First-principles data

Q: What does vdW-DF3-opt2 give for zinc-blende AlP in F-43m?
A: The isotropic shear modulus is 47.1 GPa, the isotropic Young's modulus is 119 GPa, the isotropic Poisson's ratio is 0.266, the elastic constant C11 is 127 GPa, the elastic constant C12 is 63.8 GPa and the elastic constant C13 is 63.8 GPa.